Computed values

Calculations on the reaction O-H* + Hf(NMe2)4 → O-Hf(NMe2)3* + HNMe2 (Hf(NMe2)4 = tetrakis(dimethylamido)hafnium) at a full inhibitor layer of pinacolborane (bound by HBpin + H* → BC6H12O2* + H2; 3.3 per nm²) on amorphous HfO<sub>2</sub> with 6.7×10¹⁴ OH/cm² (1.19 nm² surface unit cell, gas-phase pressure of 10 Pa) with transition-state theory on optB88-vdW//r²SCAN+rVV10 (remark: not checked against measurements; from a constrained structure, not a true saddle; one patch of a glass that a learned potential made; with estimated vibrations) yield a log10 of the rate constant of the reaction from the adsorbed state in s⁻¹ (250 °C) of -54.7.
With transition-state theory on optB88-vdW//r²SCAN+rVV10, we obtain for the reaction [C2H3O2]* + RuCpEt(CO)2 → [C2H3O2]Ru(C5H5)Et(CO)* + CO (RuCpEt(CO)2 = dicarbonyl(cyclopentadienyl)(ethyl)ruthenium) at a full inhibitor layer of acetic acid (bound by AcOH + OH* → C2H3O2* + H2O; 3.4 per nm²), less one molecule per cell, on amorphous SiO<sub>2</sub> with 4.1×10¹⁴ OH/cm² (1.45 nm² surface unit cell, gas-phase pressure of 10 Pa) (remark: not checked against measurements; an unconfirmed saddle; one patch of a glass that a learned potential made; the slab has a lower form; with estimated vibrations) a log10 of the rate constant of the reaction from the adsorbed state in s⁻¹ (250 °C) of -9.2.
Calculations on the reaction [C5H5N]* + Ru(tmm)(CO)3 → [C5H5N]Ru(tmm)(CO)2* + CO (Ru(tmm)(CO)3 = tricarbonyl(trimethylenemethane)ruthenium) at a full inhibitor layer of pyridine (bound by pyridine → pyridine*; 1.9 per nm²) on model ruthenium native oxide, disordered RuO<sub>2</sub> on Ru(0001), OH density 3.8 per nm² (1.57 nm² surface unit cell, gas-phase pressure of 10 Pa) with transition-state theory on rev-vdW-DF2//r²SCAN+rVV10 (remark: not checked against measurements; an upper limit; from a constrained structure, not a true saddle; its electronic state is in doubt; one patch of a glass that a learned potential made; other bonds change too; the reference layer relaxed to a lower form; the true top may be higher; with estimated vibrations) yield a log10 of the rate constant of the reaction from the adsorbed state in s⁻¹ (250 °C) of -14.2.
With transition-state theory on optB88-vdW//r²SCAN+rVV10, we obtain for the reaction Hf(NMe2)4 → Hf(NMe2)3* + NMe2* (Hf(NMe2)4 = tetrakis(dimethylamido)hafnium) at a full inhibitor layer of aniline (bound by aniline → C6H6N* + ½ H2; 3.3 per nm²) on clean Ru(10-10) (0.92 nm² surface unit cell, gas-phase pressure of 10 Pa) (remark: not checked against measurements; crowded by its periodic images; its electronic state is in doubt; r2SCAN+rVV10's magnetism here may be an artefact; the inhibitors move aside, over an unknown barrier; with estimated vibrations) a log10 of the rate constant of the reaction from the adsorbed state in s⁻¹ (250 °C) of -19.1.
Calculations on the reaction O-H* + MoO2Cl2 → O-MoO2Cl* + HCl at a full inhibitor layer of aniline (bound by aniline + OH* → C6H6N* + H2O; 3.6 per nm²), less one molecule per cell, on wz-CoO(0001) with 5.7 bridging OH nm⁻², as a model of the native oxide on cobalt (1.40 nm² surface unit cell, gas-phase pressure of 10 Pa) with transition-state theory on optB88-vdW//r²SCAN+rVV10 (remark: not checked against measurements; the reference layer relaxed to a lower form; this method nearly closes the oxide's gap; with estimated vibrations) yield a log10 of the rate constant of the reaction from the adsorbed state in s⁻¹ (400 °C) of 3.5.
Calculations on the reaction [C2H5O]* + MoO2Cl2 → Cl* + [C2H5O]MoO2Cl* at a full inhibitor layer of ethanol (bound by EtOH → C2H5O* + ½ H2; 6.7 per nm²), less one molecule per cell, on clean W(110) (1.48 nm² surface unit cell, gas-phase pressure of 10 Pa) with transition-state theory on rev-vdW-DF2//r²SCAN+rVV10 (remark: not checked against measurements; from a constrained structure, not a true saddle; the adsorbed precursor is ionized, so this holds only at about one per cell; the reference layer relaxed to a lower form; the top may be a constrained point on the way into the layer; with estimated vibrations) yield a log10 of the rate constant of the reaction from the adsorbed state in s⁻¹ (400 °C) of 7.7.
Calculations on the reaction MoOF3* + H2 → MoHF3(OH)* on amorphous Ta<sub>2</sub>O<sub>5</sub> with 4.7 OH/nm², functionalized by O-H* + MoOF<sub>4</sub> → O-MoOF<sub>3</sub>* + HF (1.27 nm² surface unit cell, gas-phase pressure of 10 Pa) with transition-state theory on ωB97M-V//r²SCAN+rVV10 (remark: not checked against measurements; one patch of a glass that a learned potential made; the precursor's own reaction is doubtful; the slab has a lower form; with estimated vibrations) yield a log10 of the rate constant of the reaction from the adsorbed state in s⁻¹ (250 °C) of -13.2.
With transition-state theory on rev-vdW-DF2//r²SCAN+rVV10, we obtain for the reaction CCTBA → Co2(CO)6* + C6H10* (CCTBA = dicobalt hexacarbonyl tert-butylacetylene) at a full inhibitor layer of butanethiol (bound by BuSH → C4H9S* + ½ H2; 5.6 per nm²), less one molecule per cell, on bare TiN(100) (1.78 nm² cell, gas at 10 Pa) (remark: not checked against measurements; a surface atom is drawn up, over an unknown barrier; from a constrained structure, not a true saddle; its electronic state is in doubt; the inhibitors move aside, over an unknown barrier; the reference layer relaxed to a lower form; with estimated vibrations) a log10 of the rate constant of the reaction from the adsorbed state in s⁻¹ (250 °C) of -54.1.
Calculations on the reaction Ru(tmm)(CO)3 → Ru(tmm)(CO)2* + CO (Ru(tmm)(CO)3 = tricarbonyl(trimethylenemethane)ruthenium) at a full inhibitor layer of (dimethylamino)trimethylsilane (bound by SiMe3(NMe2) + H* → SiC3H9* + C2H7N; 2.7 per nm²), less one molecule per cell, on amorphous MoO<sub>3</sub> surface bearing 4.1 OH groups per square nanometer, a model of the native oxide on Mo metal (1.46 nm² surface unit cell, gas-phase pressure of 10 Pa) with transition-state theory on rev-vdW-DF2//r²SCAN+rVV10 (remark: not checked against measurements; a structure isn't fully relaxed; from a constrained structure, not a true saddle; one patch of a glass that a learned potential made; with estimated vibrations) yield a log10 of the rate constant of the reaction from the adsorbed state in s⁻¹ (250 °C) of -4.0.
Calculations on the reaction [C2F3O2]* + Ru(tmm)(CO)3 → [C2F3O2]Ru(tmm)(CO)2* + CO (Ru(tmm)(CO)3 = tricarbonyl(trimethylenemethane)ruthenium) at a full inhibitor layer of CF3COOH (bound by CF3COOH → C2O2F3* + ½ H2; 6.1 per nm²) on clean Cu(111) (1.48 nm² surface unit cell, gas-phase pressure of 10 Pa) with transition-state theory on rev-vdW-DF2//r²SCAN+rVV10 (remark: not checked against measurements; a higher saddle may lie on the way; a spectator ligand has slipped on or left its metal; with estimated vibrations) yield a log10 of the rate constant of the reaction from the adsorbed state in s⁻¹ (250 °C) of -14.2 and a log10 of the reaction probability per collision (250 °C) of -30.3.
With transition-state theory on optB88-vdW//r²SCAN+rVV10, we obtain for the reaction O-[C5H10F3Si]* + MoO2Cl2 → O-MoOCl2(O[C5H10F3Si])* at a full inhibitor layer of (dimethylamino)dimethyl(3,3,3-trifluoropropyl)silane (bound by SiMe2(C2H4CF3)(NMe2) + H* → SiC5H10F3* + C2H7N; 1.8 per nm²) on amorphous Al<sub>2</sub>O<sub>3</sub> with 7.2×10¹⁴ OH/cm² (1.11 nm² surface unit cell, gas-phase pressure of 10 Pa) (remark: not checked against measurements; one patch of a glass that a learned potential made; the slab has a lower form; with estimated vibrations) a log10 of the rate constant of the reaction from the adsorbed state in s⁻¹ (400 °C) of 2.4.
Calculations on the reaction Si-H* + Si3H8 → Si-SiH2(SiH3)* + SiH4 on H-passivated Si(110) with a single H bonded to every outermost Si atom (1.25 nm² surface unit cell, gas-phase pressure of 10 Pa) with transition-state theory on ωB97M-V//r²SCAN+rVV10 (remark: r2SCAN+rVV10 missed its lab check on sticking probabilities; with estimated vibrations) yield a log10 of the rate constant of the reaction from the adsorbed state in s⁻¹ (250 °C) of -14.6.